Computed values

* Sn2SeTe (R-3m), point defect Bi_Sn, 1/14 substitution: GGA-PBEsol substitutional energy 0.69 eV